Computed values

We ran GGA-PBEsol on BrCl4IRb2Se in I4mm (remark: doubtful: the cell and its end members may not have kept one structure) and found that its ΔE_mix vs. I4/mmm Rb2SeCl4Br2 and I4/mmm Rb2SeCl4I2 is 3.990 meV/atom.